First-principles data

pristine C54 TiSi2(001), As atom (bonded to 3 H, and to Ti of the surface) of intact adsorbed AsH3, adsorbed at a surface density of 0.64 × 10¹⁴ per cm² by r2SCAN+rVV10 (remark: the thin slab distorts; the surface is metastable, as it has a lower form; at best metastable, as a reacted form is lower) => d(As–H) 1.51 angstrom, adsorbate–substrate bond distance d(As–Ti) 2.68 angstrom, height z (z = 0 at the top heavy atom of the adsorbate-free surface) 2.6 angstrom